Simulation summary

HSE06 predicts that an O vacancy near the interface of SiO2 on Si(110) (2.6 Å into the amorphous SiO2 from interface 2, at a site bonded to 2 Si) (remark: one site in one model; a metastable level; the carrier is trapped on other atoms nearby; its rebonding leaves an atom further out short of a bond; this method missed its lab check) has a vertical level above valence band of Si (charge +1 to +2) of 0.00 eV, a relaxation energy after the vertical transition (charge +1 to +2) of 0.20 eV and a mass-weighted displacement ΔQ between the charge states (+2/+1) of 2.3 amu^½ Å.